At the PET-MAD-S 1.6 (machine-learned potential) level, BaRa2Sc3Si3H3 [R3] shows a Voigt–Reuss–Hill shear modulus of 17.48 GPa, a Young's modulus (Voigt–Reuss–Hill average) of 45.41 GPa, a second-order elastic constant C11 of 86.92 GPa, a second-order elastic constant C12 of 49.88 GPa, a second-order elastic constant C13 of 27.81 GPa and a second-order elastic constant C33 of 29.41 GPa.
According to PBEsol+DMFT, Sr2RuAlS6 [Fm-3m] has a maximum dynamically screened moment of a d shell in the paramagnetic state of 0.483 μB, a largest instantaneous d-shell magnetic moment of 1.544 μB and a m*/m_band of 1.169.